A recoiling O atom in HfO2 (monoclinic baddeleyite structure, axes a < b < c, β = 99°, bonded to 3 Hf, 192-atom cell at 0 K, kicked about 3° off [-100], 59° from pointing at a bonded neighbour, on a line that passes 1.0 Å from the Hf atom 3.4 Å ahead, one trajectory after a recoil of 42.8 eV) was studied in PBEsol on r²SCAN geometries (remark: not checked against measurements), where its stored energy of the relaxed damage equals 4.70 eV.
The B primary knock-on atom (PKA) in boron nitride (BN) (h-BN structure, bonded to 3 N, 192-atom cell, 0 K, r2SCAN+rVV10 lattice parameters, PKA direction [-0.54 -0.46 1 0.4] in four-index notation, 43° off-bond, 0.8 Å impact parameter on the B atom 5.0 Å ahead, individual trajectory, recoil energy 32.6 eV) was studied in HSE06 on r²SCAN geometries (remark: not checked against measurements; run without spin, though a magnetic state lies lower), where its stored energy of the relaxed damage equals 15.19 eV.